- C5SiV4W2 [P3m1]: r2SCAN meta-GGA formation energy -0.2 eV per atom